First-principles data

## Zn$_{3}$Sc$_{2}$Os (P4/mmm, tetragonal)
LDA (VWN) results
remark: doubtful
DOS within ~0.2 eV of E$_{F}$: 0.371 states/eV per atom

## Ba$_{2}$Ag (I4/mcm, tetragonal)
rev-vdW-DF2 results
DOS within ~0.2 eV of E$_{F}$: 1.224 states/eV per atom

## Ta$_{9}$Sn$_{2}$Pb (C2/m, monoclinic), -2.4% (100) biaxial strain
vdW-DF-cx results
DOS within ~0.4 eV of E$_{F}$: 0.743 states/eV per atom

## scandium orthoniobate (F$\bar{4}$3m, cubic)
r²SCAN results
formation enthalpy: -3.13 eV/atom

## Mg$_{2}$Si$_{3}$ (Pnnm, orthorhombic)
optB88-vdW results
calculated energy band gap: 0.00 eV

## Ga$_{2}$PSb (Pmc2$_{1}$, orthorhombic)
r2SCAN0 results
calculated smallest valence-to-conduction band gap at the same k-point: 1.707 eV

## KCuH$_{2}$ (C2/m, monoclinic), uniaxial strain ∥ [001]: +2%
HSE06 results
calculated smallest valence-to-conduction band gap at the same k-point: 2.573 eV

## AlB2-type zirconium boride, +1% (10$\bar{1}$0) biaxial strain
MS1 results
DOS within ~0.2 eV of E$_{F}$: 0.102 states/eV per atom
E$_{strained}$ − E$_{unstrained}$: 3.606 meV atom⁻¹
average in-plane stress (tensile positive): 5.752 GPa

## TaVMoP$_{3}$ (Cm, monoclinic)
PBEsol results
volume: 14.2 Å³ per atom

## Ga$_{4}$AsBi$_{3}$ (R3m, rhombohedral)
PBEsol results
formation enthalpy: 0.01 eV/atom

## BaMoF$_{6}$ (R$\bar{3}$m, rhombohedral)
PBEsol results
remark: without LO-TO splitting
highest-frequency Γ mode without LO–TO splitting: 607 cm-1

## RbKH$_{2}$Cl$_{4}$ (I422, tetragonal)
PBEsol results
direction-averaged optical dielectric constant: 2.574
isotropically averaged refractive index n(λ → ∞): 1.604
linear birefringence (e-ray index minus o-ray index): -0.131

## BeS (P42/mnm)
PET-OMAD-S (machine-learned potential) results
formation enthalpy: -1.06 eV/atom
measured: BeS (zincblende, F-43m): formation enthalpy -56 kcal/mol (298.15 K, solution calorimetry)

## Sc2SeS (R-3m)
SCAN results
volume: 19.0 Å³ per atom

## VMnIrNi (Pmmm, orthorhombic), uniaxial strain ∥ [100]: +2%
r²SCAN results
remark: doubtful; without LO-TO splitting
highest-frequency Γ mode without LO–TO splitting: 277 cm-1

## Fe4Ag5 (I4/mmm), on the lattice of Fe4Pt5
r²SCAN results
DOS within ~0.2 eV of E$_{F}$: 0.400 states/eV per atom
spin polarization P close to the Fermi level: -37.94 %
maximum site-projected spin moment: 2.884 μB

## Cs2RbMg3H9 (R-3m), -3% uniaxial strain along [11-20], other dimensions held
HSE06 results
calculated smallest valence-to-conduction band gap at the same k-point: 4.536 eV
E$_{strained}$ − E$_{unstrained}$: 2.421 meV atom⁻¹
σ$_{uniaxial}$ (tensile > 0): -1.649 GPa

## PbRuTeO$_{6}$ (P312, trigonal), at 10 gigapascals
PBEsol results
net spin moment: 0.18 μB per atom

## Ge$_{2}$HfO$_{4}$ (P4$_{2}$/mbc, tetragonal)
r2SCANh results
calculated energy band gap: 2.84 eV

## YZrFeAl$_{3}$ (R3m, rhombohedral)
PBEsol+SOC results
DOS within ~0.2 eV of E$_{F}$: 1.005 states/eV per atom
maximum site-projected spin moment: 2.051 μB
maximum absolute local orbital moment: 0.079 μB

## SnPt$_{3}$O$_{8}$ (C2/m, monoclinic)
LDA results
harmonic mean of the directional hole effective masses: 1.461 m_0
formation energy referenced to the Pnnm phases of PtO$_{2}$ and SnO$_{2}$: 22.53 meV atom⁻¹

## SrPd$_{4}$In (F$\bar{4}$3m, cubic)
PBEsol results
DOS within ~0.2 eV of E$_{F}$: 0.425 states/eV per atom
arithmetic mean of the Voigt and Reuss shear moduli: 37.08 GPa
polycrystalline Young's modulus (Hill): 100.6 GPa
stiffness matrix element C11: 159.3 GPa
stiffness matrix element C12: 95.27 GPa
stiffness matrix element C44: 40.92 GPa

## Ba2Mg2Se3S (Pmm2)
r²SCAN results
harmonic mean of the directional hole effective masses: 0.651 m_0
max. Γ phonon freq. (computed cell): 308.0 cm-1
formation energy referenced to the Pmmn phases of BaMgS$_{2}$ and BaMgSe$_{2}$: -9.129 meV atom⁻¹

## Pb$_{4}$Se$_{2}$STe (Cm, monoclinic)
MS-B86bl results
calculated energy band gap: 0.60 eV

## InGa$_{5}$Te$_{3}$Se$_{3}$ (Cm, monoclinic), uniaxial strain ∥ [010]: +1%
HSE06+D3(BJ) results
calculated smallest valence-to-conduction band gap at the same k-point: 1.538 eV
E$_{strained}$ − E$_{unstrained}$: 0.598 meV atom⁻¹
σ$_{uniaxial}$ (tensile > 0): 0.712 GPa

## Co3PtNi2 (P3m1)
PBEsol results
DOS within ~0.2 eV of E$_{F}$: 1.075 states/eV per atom
spin polarization P close to the Fermi level: -69.72 %
arithmetic mean of the Voigt and Reuss shear moduli: 119.1 GPa
polycrystalline Young's modulus (Hill): 306.4 GPa
stiffness matrix element C11: 441.6 GPa
stiffness matrix element C12: 162.8 GPa

## Si7Ge9 (P3m1), +0.8% uniaxial strain along [0001]
r²SCAN results
calculated smallest valence-to-conduction band gap at the same k-point: 0.630 eV

## Ge3S5Se (Cm)
HSE06+D3(BJ) results
bulk modulus K: 48 GPa

## Ni$_{2}$AgZn (Fm$\bar{3}$m, cubic), at 16 gigapascals
SCAN+rVV10 results
DOS within ~0.2 eV of E$_{F}$: 0.275 states/eV per atom

## CdHg3ZnSe5 (Imm2), at 2 GPa
vdW-DF-cx+U results
volume: 26.6 Å³ per atom

## Ir$_{2}$RhZn (I$\bar{4}$m2, tetragonal)
PBEsol results
remark: without LO-TO splitting
highest-frequency Γ mode without LO–TO splitting: 240 cm-1

## dinickel boride (I4/mcm, tetragonal), at 4.5 gigapascals
r²SCAN results
calculated energy band gap: 0.00 eV
measured: Ni2B (I4/mcm) at ambient pressure: band gap 0 eV (metallic, no gap)